Calculated properties

Si$_{0.5}$Ge$_{0.5}$(100) with Si–Ge dimers carrying OH on Si and H on Ge, on alternate sides of the row, etch step (*GeH)(*Si)2Si(OH) + HBr(g) → (*GeH)(*Si)SiBr(OH) + *SiH (HBr breaking the Si-Si back bond), r(Si–O) 1.66 Å, r(Si–Si) 2.35 and 2.37 Å, r(Si–Ge) 2.47 Å in the initial state, 1.22 nm² cell
functional: HSE06-D3(BJ)//r²SCAN+rVV10
remark: not checked against measurements; one random arrangement of the alloy
reactant adsorption energy before reaction (negative means binding): -0.50 eV
energy change of reaction from isolated reactants to product, best site found: -0.67 eV

Ge(001)-2x1:Cl, reaction SiH2(g) + Cl* → SiH2Cl* (insertion in a surface bond) at a surface Sn atom next to Ge, 2.56 nm² surface cell
functional: r²SCAN+rVV10
remark: not checked against measurements; a structure isn't fully relaxed
reactant adsorption energy (negative if bound): -1.89 eV
product energy referenced to the separated reactants: -3.29 eV

otherwise uncovered (11-20) surface of InN, reaction H2(g) + Cl* → H* + HCl(g) (exchange with a surface group; the molecule's H atom bonds to the surface group's Cl atom, and the rest of the molecule stays on the surface) at a surface In atom, adjacent N-H group, surface supercell of 1.40 nm²
functional: RPBE//r²SCAN+rVV10
remark: not checked against measurements
reactant adsorption energy (negative if bound): 0.04 eV
energy of the separated products relative to the separated reactants: 1.03 eV

α-cristobalite SiO2(101) with 4.9 Cl per nm², etch step (*O)3SiCl + Cl2(g) → (*O)2SiCl2 + *OCl (Cl2 breaking the Si-O back bond), 1.63 nm² cell
functional: RPBE//r²SCAN+rVV10
remark: not checked against measurements
E$_{ads}$ of the reactant (negative if bound): 0.24 eV
relative energy of the product (separated reactants = 0): 3.12 eV
net energy change from non-interacting reactants to product at the preferred site among those tested: 3.21 eV

bare anatase TiO2(001), etch step CHF3(g) → CF2 (near the surface, with no covalent bond to it) + F (on 1 Ti) + H (on 1 O), with the surface's Ti-O parted (CHF3 breaking its C-F bond), 1.28 nm² cell
functional: rev-vdW-DF2//r²SCAN+rVV10
remark: not checked against measurements; the surface is metastable, as it has a lower form
reactant adsorption energy before reaction (negative means binding): -0.38 eV
energy of reaction, separated reactants to product: 0.07 eV

fluorinated β-Ga$_{2}$O$_{3}$(010) with 2.9 terminal and 8.7 bridging F per nm², etch step *GaF3 + HCl(g) → *GaF3-Cl + H (on 1 O), where Cl is shared with Ga (HCl splitting its H-Cl bond), 1.37 nm² surface cell
functional: r²SCAN+rVV10
remark: not checked against measurements; the surface is metastable, as it has a lower form
E$_{ads}$ of the reactant (negative if bound): -0.76 eV
lowest-energy-product ΔE for the same dissociation, from separated reactants, bonding may differ from the equation: -1.10 eV

clean (001) facet of m-HfO$_{2}$, etch step COF2(g) → COF (on 1 Hf and 1 O) + F (on 2 Hf), with the surface's Hf-O formed, and Hf-O parted (COF2 breaking its C-F bond), 1.06 nm² surface cell
functional: HSE06-D3(BJ)//r²SCAN+rVV10
remark: not checked against measurements; the surface is metastable, as it has a lower form
reactant adsorption energy before reaction (negative means binding): -0.77 eV
energy of reaction, separated reactants to product: -3.52 eV

Ge(111) with one F on each top Ge atom, etch step (*Ge)2GeF2 + Cl2(g) → (*Ge)GeClF2 + *GeCl (Cl2 breaking the Ge-Ge back bond; once the site has reacted with 1 F2), 1.25 nm² surface cell
functional: HSE06-D3(BJ)//r²SCAN+rVV10
remark: not checked against measurements; an adsorbed atom starts beneath the surface
reactant adsorption energy before reaction (negative means binding): -0.22 eV
energy change of reaction from isolated reactants to product, best site found: -1.57 eV

hydrogen-passivated silicon (111) surface, reaction GeCl2(g) + H* → GeHCl2* (insertion in a surface bond) at a surface Si atom, 1.15 nm² surface cell
functional: rev-vdW-DF2//r²SCAN+rVV10
remark: not checked against measurements
reactant adsorption energy (negative if bound): -0.40 eV
product energy referenced to the separated reactants: -0.67 eV

LaF3(0001), ligand transfer F* + TiBr4 → Br* + TiFBr3, which hands Br to a top La atom (originally bonded to 9 F), 1.33 nm² cell
functional: HSE06-D3(BJ)//r²SCAN+rVV10
remark: not checked against measurements
reactant adsorption energy before reaction (negative means binding): -1.53 eV

β-Si$_{3}$N$_{4}$(0001) (NH$_{2}$: 6.0 nm⁻², NH: 6.0 nm⁻²), etch step (*N)2(*NH)SiCl + HCl(g) → (*N)(*NH)SiCl2 + *NH (HCl breaking the Si-N back bond (to *N)), 1.50 nm² surface cell
functional: r²SCAN+rVV10
remark: not checked against measurements; a proton is already shared or passed in the adsorbed state
E$_{ads}$ of the reactant (negative if bound): -1.11 eV

(100) surface of β-ZrF$_{4}$ with one ZrF$_{4}$ unit added, ligand transfer F* + HBr → Br* + HF, which hands Br to the added Zr atom (originally bonded to 6 F), 1.54 nm² surface cell
functional: r²SCAN+rVV10
remark: not checked against measurements
reactant adsorption energy before reaction (negative means binding): -0.52 eV
ΔE (separated reactants → separated products): 0.27 eV
E(adsorbed products) − E(separated reactants): -0.35 eV
E$_{des}$ of the gaseous product: 0.62 eV

fluorinated α-Al$_{2}$O$_{3}$(0001), θ(F) = 10.2 nm⁻², ligand transfer F* + Ga(NMe2)3 → NMe2* + GaF(NMe2)2, which hands NMe2 to a top Al atom (originally bonded to 2 O and 2 F), 1.37 nm² surface cell
functional: r²SCAN+rVV10
remark: not checked against measurements; the starting site has a lower form
reactant adsorption energy before reaction (negative means binding): -2.39 eV
ΔE (separated reactants → separated products): 0.08 eV
E(adsorbed products) − E(separated reactants): -1.87 eV
E$_{des}$ of the gaseous product: 1.95 eV

AlN(10-10), with one NH2 on each top Al and one H on each top N, reaction N-AlMe(OiPr)* + NH2 → N-Al(OiPr)(CH2)* + NH3 (hydrogen abstraction by a radical; following N-H* + AlMe2(OiPr) → N-AlMe(OiPr)* + CH4; the grafted Al is bonded to one N and one NH2 of the surface), 0.93 nm² cell
functional: HSE06-D3(BJ)//r²SCAN+rVV10
remark: not checked against measurements
E$_{ads}$ before reaction (negative = bound): -0.36 eV

GaF3(01-12) at its fivefold site, ligand transfer F* + HCOOH → HCOO* + HF, which hands HCOO to a top Ga atom (originally bonded to 5 F), 2.01 nm² cell
functional: ωB97M-V//r²SCAN+rVV10
remark: not checked against measurements
reactant adsorption energy before reaction (negative means binding): -1.90 eV
ΔE (separated reactants → separated products): -1.15 eV
E(adsorbed products) − E(separated reactants): -2.47 eV
E$_{des}$ of the gaseous product: 1.32 eV

monolayer MoS2, with one top S in 16 missing, etch step CF3I(g) → I and CF3, at the surface (CF3I breaking its C-I bond), 1.40 nm² cell
functional: HSE06-D3(BJ)//r²SCAN+rVV10
remark: not checked against measurements
E$_{ads}$ of the reactant (negative if bound): -0.53 eV
relative energy of the product (separated reactants = 0): -0.54 eV